P_Ti substitutional defect in amorphous Ti$_{42}$Si$_{8}$N$_{50}$ (mean across local environments, one per site) was studied in DFT (r2SCAN) (remark: not checked against measurements; a learned potential made the glass; sites were chosen for an easy hop of the host's atom), where its migration barrier into a neighboring Ti vacancy equals 1.45 eV.